crystal & space group & functional & result \\
\hline
MAX-phase Ta2GaC & - & DFT (PBEsol) & intrinsic coherence length ξ_0 2069 nm; electron–phonon coupling constant times mean square phonon energy 438 meV²; clean-limit London penetration depth 47 nm; ω_log 19.6 meV \\
Th2CN & R-3m & DFT (PBEsol) & intrinsic coherence length ξ_0 265 nm; electron–phonon coupling constant times mean square phonon energy 516 meV²; spread of SC gap Δ(k) over the FS 37 %; clean-limit London penetration depth 52 nm; ω_log 26.4 meV \\
C14 LuMg2 & - & DFT (PBEsol) & intrinsic coherence length ξ_0 3428 nm; electron–phonon coupling constant times mean square phonon energy 90 meV²; clean-limit London penetration depth 61 nm; ω_log 10.5 meV \\
tin triphosphide (SnP3) & R-3m & DFT (PBEsol) & intrinsic coherence length ξ_0 1341 nm; electron–phonon coupling constant times mean square phonon energy 268 meV²; clean-limit London penetration depth 67 nm; ω_log 17.7 meV \\
B19 MoRh & - & DFT (PBEsol) & intrinsic coherence length ξ_0 344 nm; electron–phonon coupling constant times mean square phonon energy 237 meV²; spread of SC gap Δ(k) over the FS 88 %; clean-limit London penetration depth 35 nm; ω_log 20.5 meV \\
Mg3Ga & Pm-3m & DFT (PBEsol) & intrinsic coherence length ξ_0 1411 nm; electron–phonon coupling constant times mean square phonon energy 142 meV²; clean-limit London penetration depth 30 nm; ω_log 13.5 meV \\
rock-salt ScSe & Fm-3m & DFT (PBEsol) & intrinsic coherence length ξ_0 59 nm; electron–phonon coupling constant times mean square phonon energy 211 meV²; spread of SC gap Δ(k) over the FS 66 %; clean-limit London penetration depth 45 nm; ω_log 12.2 meV \\
Zr3TiPb2N2 & P3m1 & DFT (PBEsol) & intrinsic coherence length ξ_0 1921 nm; electron–phonon coupling constant times mean square phonon energy 371 meV²; clean-limit London penetration depth 46 nm; ω_log 21.3 meV \\
NbOs3 & Pm-3m & DFT (PBEsol) & intrinsic coherence length ξ_0 51 nm; electron–phonon coupling constant times mean square phonon energy 244 meV²; spread of SC gap Δ(k) over the FS 45 %; clean-limit London penetration depth 33 nm; ω_log 15.6 meV \\
La4Th & R-3m & DFT (PBEsol) & intrinsic coherence length ξ_0 31 nm; electron–phonon coupling constant times mean square phonon energy 72 meV²; spread of SC gap Δ(k) over the FS 25 %; clean-limit London penetration depth 74 nm; ω_log 7.0 meV \\
LaAgSi & P-6m2 & DFT (PBEsol) & intrinsic coherence length ξ_0 367 nm; electron–phonon coupling constant times mean square phonon energy 122 meV²; spread of SC gap Δ(k) over the FS 93 %; clean-limit London penetration depth 82 nm; ω_log 12.0 meV \\
La6YTh & P4/mmm & DFT (PBEsol) & intrinsic coherence length ξ_0 16 nm; electron–phonon coupling constant times mean square phonon energy 91 meV²; spread of SC gap Δ(k) over the FS 23 %; clean-limit London penetration depth 83 nm; ω_log 7.0 meV \\